{"compound": "HCN* → CH* + N* on Al/Ni-terminated NiAl(110)", "method": "rev-vdW-DF2", "remark": "not checked against measurements", "reaction energy for separately adsorbed reactants and products [eV]": -0.12}
{"compound": "HfF4 adsorbed on bare monoclinic WO3(001)", "system": "coverage 0.92 per nm², intact", "method": "r2SCAN+rVV10", "remark": "partly dissociated, with a bond stretched by over 18%", "deformation energy of the surface [eV]": 1.82, "adsorbate deformation energy [eV]": 2.99, "ΔE_int of the deformed adsorbate and slab [eV]": -6.87, "nonlocal dispersion contribution to the adsorption energy [eV]": -0.59, "ZPE change on adsorption [eV]": 0.05, "ω_max of the adsorbate (harmonic) [cm-1]": 670}
{"compound": "defect of charge +2 consisting of holes self-trapped as a peroxide in an amorphous oxide of indium, gallium and zinc in the atomic ratio 4:1:1", "system": "in the few-Å vicinity of a VBM O atom, initially threefold coordinated (Zn 1.98 Å, In 2.05 Å, In 2.13 Å)", "method": "HSE06 (relaxed in HSE06)", "remark": "a learned potential made the glass; not checked against measurements, and a related check on crystals missed; one site in one model", "effective U parameter (correlation energy) [eV]": -0.91}
{"compound": "AlSb", "space_group": "F-43m", "system": "Ga dopant on an Al site, N_defect = 1E+20 cm-3, zero defect charge", "method": "PBEsol (partly with r2SCAN force constants) + T-matrix and Boltzmann transport", "remark": "the same calculation in r2SCAN missed its lab check", "average phonon-defect scattering rate at 0.5 THz due to force-constant changes only [ns⁻¹]": 0.00069, "average phonon-defect scattering rate at 1 THz due to force-constant changes only [ns⁻¹]": 0.022, "average phonon-defect scattering rate at 1.5 THz due to force-constant changes only [ns⁻¹]": 0.46, "average phonon-defect scattering rate at 2 THz due to force-constant changes only [ns⁻¹]": 1.8, "average phonon-defect scattering rate at 3 THz due to force-constant changes only [ns⁻¹]": 0.41}